Simulation summary

With r²SCAN+D4, we obtain for ordered In₀.₇₅Ga₀.₂₅N (P6₃mc) (remark: doubtful: it includes the strain energy of another functional's geometry) a total energy with respect to the P2/m structure of -272.4 meV per atom.

With r²SCAN, we obtain for RuRh (R3̄m) (remark: doubtful: it includes the strain energy of another functional's geometry) a total energy with respect to the P2/m structure of 54.52 meV per atom.